Calculated properties

anisotropic Eliashberg theory in r2SCAN gives Cu3SiS4 (I-42m) a superconducting transition temperature from anisotropic Eliashberg theory in r2SCAN, including any correction for spin-orbit coupling of 0.3 K.

r2SCAN+rVV10 gives the (001) surface of Ca7Tl3O2 (Cmmm) a surface energy σ of 1.0 J/m^2.